Computed values

a two-step thermal ALD cycle Cu(hfac)(cod) → Si2H6 depositing Cu on Cu(111) (doses: 10 Pa for 2 s then 100 Pa for 10 s, with 5 s purges, cod: 1,5-cyclooctadiene, hfac: hexafluoroacetylacetonate) was studied in a mean-field microkinetic model on RPBE//rev-vdW-DF2 (worse than guessing on published processes) (remark: this model missed its lab check; the precursor already loosens a ligand as it lands; the model has no sink for the precursor's carbon, so any that stays limits growth; no growth of Cu, with solid Si favoured; that may be false, as this functional puts deposition too far uphill), where its net growth per cycle of copper at a deposition temperature of 300 °C equals 0.00 atoms/nm² and its net growth per cycle of copper at a deposition temperature of 400 °C equals 0.00 atoms/nm².

Within B3LYP-D4/C-PCM, the aqueous cleavage of the Si-C bond of SiF3-C≡CH (a cluster model of a low-k film, as made or after a plasma) by water (3 further explicit waters, in pure water, associative path) (remark: this method missed its lab check) is found to have a ΔG(lower → upper point) at T = 25 °C using the barrier-determining pair from ωB97M-V of 86.2 kJ/mol.

Within optB88-vdW//rev-vdW-DF2, the surface reaction MoF6(ads) + Si(ads) → MoF5(ads) + SiF(ads) on Mo(111) (remark: this method puts whole depositions too far uphill) is found to have a reaction energy relative to isolated adsorbed species, without coadsorbate interactions of -1.71 eV.

Within DFT-HSE06, Ca on Hf's site next to W on Hf's site in monoclinic HfO2 in P21/c (charge -1, spin 1/2, about C1 symmetry, nucleus: W with 7 O at 1.90 to 2.22 Å, part of the defect and with the most spin) (remark: transition-metal guests' couplings missed their lab check; much of the isotropic part may be the PAW potential's error; the PAW potential made test molecules' isotropic parts too large; the orbital term is left out, and may be large; the isotropic part lacks core polarization; in a test radical the isotropic part was over 25% off the all-electron value) is found to have a ¹⁸³W hyperfine tensor principal value of smallest magnitude of -105 MHz, a tungsten-183 principal hyperfine parameter (middle by magnitude) of -203 MHz and a ¹⁸³W principal hyperfine coupling constant of largest magnitude of -223 MHz.

Within HSE06 ΔSCF on r2SCAN+rVV10 geometries, a surface O atom (bonded to 2 Al; accepting an H bond from N; 2.4 Å below the adsorbate-free surface's top heavy atom) beside reacted Mo(NtBu)2(NMe2)2 (turned into C12H31MoN4 (with H from the slab, on O)) on amorphous Al2O3 bearing 7.2 OH groups per square nanometer (coverage 0.45 per nm²) (remark: its lab check passed, but had no case like this; one small patch, and a learned potential made the glass; the surface is metastable, as it has a lower form; other products may be lower) is found to have a binding energy Eb of the oxygen 1s level with respect to the vacuum level of the surface without adsorbates (calibrated to one measured line) of 535.30 eV and a ΔEB(O 1s) relative to the substrate line of -0.69 eV.

Pd diffusion via vacancies in cubic W in Pm-3n (on W's site, paired with a vacancy of W) was studied in DFT-r2SCAN, where its QB(Pd, TS) from Bader charge analysis equals -0.79 e, its transition-state palladium magnetic moment equals 0 μ_B, its saddle-point relaxation volume equals -6.3 Å³ and its d_min(Pd-W) at the TS equals 2.55 Å.

A defect pair of a P dopant on a Si site and a missing Ge atom in zinc-blende Si0.5Ge0.5 (an ordered alloy, net spin 0 μB at charge -1 and 1 μB at charge -2) was studied in DD-r2SCAN (remark: the same atoms are lower as another defect; such barriers missed their lab check, and real ones can be far lower), where its electron capture barrier Eb (classical, CCD, initial charge state q = -1) equals 0.00 eV and its activation barrier for capture of an electron at charge -1, Marcus model equals 0.00 eV.

Within DFT-r2SCAN, B on Ga's site next to Mg on Ga's site in zinc-blende GaAs in F-43m (charge -1, Cs symmetry, atom: the defect's Mg, with 4 As as neighbours) is found to have an Einstein wavenumber ν̃_E in the stiffest direction with the remaining atoms held fixed of 295 cm-1, a ν̃_E (intermediate-stiffness axis, all other atoms fixed) of 294 cm-1 and a single-atom vibrational frequency in the softest direction with all other atoms frozen of 283 cm-1.

Zn(C2H5)(OH) + H2O → Zn(OH)2 + C2H6 (gas-phase protonolysis) was studied in ωB97X-D3(BJ), where its molar activation entropy from infinitely separated reactants along the singlet reaction path at 1 bar and 298 K equals -150.0 J/(mol K) and its ΔE_ZPE (singlet TS minus separated reactants) equals -3.4 kJ/mol.

Within RPBE on rescaled r2SCAN geometries, the V_Al–B complex in hexagonal Ta2AlC in P63/mmc (B next to 4 Al and 6 Ta) (remark: not checked against measurements; the lowest interstitial has a host atom off its site, which may take a high barrier to reach; in the undisturbed crystal it would dissolve less, bind to vacancies more strongly and perhaps move faster) is found to have a binding energy of interstitial boron to the vacancy excluding ZPE (positive for attraction) of 1.17 eV and an Eb(B–vacancy) for interstitial B (positive = bound, incl. r²SCAN ZPE) of 1.26 eV.

Within LAK on r2SCAN geometries, an O atom (bonded to 1 In and 3 Zn; 3.27 Å from the defect) at an O vacancy with one H 4.0 Å away (charge -1; as H on metal; the missing O was bonded to 2 Ga and 2 Zn; the metals nearest to the vacant site are Ga at 1.3 Å, Zn at 1.8 Å, Zn at 2.0 Å, Zn at 3.1 Å and Ga at 3.6 Å) in amorphous In-Ga-Zn-O (In:Ga:Zn = 1:3:6) (remark: such values missed their lab check; a learned potential made the glass; metals trap two of the electrons, and in HSE06 such forms are almost never as stable as charge +1; includes a lasting rearrangement of the glass) is found to have a ¹⁷O QCC (C_Q) of -1.90 MHz.

The band of the bend of NH bonded to Al and Si (one mode per cell) at the reacting site after the step N-H* + SiMe3(NMe2) → N-SiMe3* + HNMe2 on AlN(10-10), with one NH2 on each top Al and one H on each top N (0.9 nm² cell) was studied in DFT-PBEsol (remark: the product may have lower forms), where its harmonic vibrational frequency equals 1157 cm-1.

the aqueous Sn(OH)2F-OSn(OH)3 + HF2⁻ reaction (Sn–O cleavage, SnO2 cluster model) (3 further explicit waters, etchant at 1 mol/L, a path on which the metal first binds the new group) was studied in ωB97M-V/SMD//B3LYP-D4 (remark: this method missed its lab check; includes the metal's uptake of water; the metal may hold too few waters; forms with a further bridge, which can be much lower, were left out), where its E_elec(RC) rel. to isolated reactants equals -184.0 kJ/mol, its electronic energy change from the isolated reactants to the first TS (tin–fluorine bond formation and hydrogen transfer) equals -166.0 kJ/mol, its electronic energy of the first intermediate (bond intact, new non-water ligand on the metal) relative to the separated reactants equals -224.7 kJ/mol, its TS2 electronic energy relative to the reactant asymptote, Sn-F formation with H transfer equals -179.7 kJ/mol, its relative electronic energy of intermediate 2 with the bond uncleaved and a new ligand other than water at the metal center (separated reactants = 0) equals -262.6 kJ/mol and its electronic energy of the third transition state relative to the separated reactants (Sn-O forms and Sn-O breaks) equals -186.0 kJ/mol.

An O atom (bonded to 1 In, 1 Ga and 1 Zn; 2.59 Å from the defect) at an O vacancy (charge +2; the missing O was bonded to 2 In, 1 Ga and 1 Zn; nearest metals Zn at 2.3 Å, Ga at 2.3 Å, In at 2.4 Å, In at 2.4 Å and Zn at 3.7 Å) in amorphous InGaZnO4 (cooled at 3 K/ps) was studied in HSE06 on r2SCAN geometries (remark: such values missed their lab check; a learned potential made the glass), where its ¹⁷O QCC (C_Q) equals 5.37 MHz.

Within DFT-r2SCAN, an O atom (bonded to 1 Ga and 2 Zn; 3.94 Å from the defect) at an O vacancy (charge +2; the missing O was bonded to 1 In, 1 Ga and 1 Zn; nearest metals Zn at 2.5 Å, In at 2.8 Å, Ga at 2.9 Å, Ga at 3.2 Å and Zn at 3.3 Å) in amorphous In-Ga-Zn-O (In:Ga:Zn = 1:2:1) (remark: such values missed their lab check; a learned potential made the glass) is found to have a ¹⁷O QCC (C_Q) of 5.03 MHz and a quadrupolar asymmetry parameter ηQ of 0.17.

Within r2SCAN with semicore states, an In atom (bonded to 5 O at 2.06 to 2.24 Å) in amorphous In-Ga-Zn-O (In:Ga:Zn = 2:1:3) (defect-free, quenched sample 4) (remark: such values missed their lab check, which had only other elements; a learned potential made the glass) is found to have a C_Q(¹¹⁵In) of -289 MHz.